Simulation summary

crystal; case; theory; remark; result
anti-aligned van der Waals bilayer of SnS2 with an AbC bottom layer and a CbA top layer; strain: -4% biaxial, stacking order: bottom → top, anions: uppercase; r²SCAN+rVV10; not checked against measurements; "relative stacking energy (AbC AcB set to zero) 62.43 meV per unit cell; interlayer gap Δz between the interfacial atomic planes 3.735 Å"
two-layer PtSe2 in antiparallel alignment with one layer translated half the way from AbC AcB to AbC BaC stacking; strain: +4% biaxial, stacking order: bottom → top, anions: uppercase; LDA; not checked against measurements; "relative stacking energy (AbC AcB set to zero) 39.59 meV per unit cell; interlayer gap Δz between the interfacial atomic planes 2.670 Å"
two-layer ZrSe2 in antiparallel alignment with one layer translated half the way from AbC AcB to AbC BaC stacking; strain: +2% biaxial, stacking order: bottom → top, anions: uppercase; HSE06-D3(BJ) on r²SCAN+rVV10 geometries; "not checked against measurements; sensitive to the layer spacing, which this method didn't relax"; relative stacking energy (AbC AcB set to zero) 23.73 meV per unit cell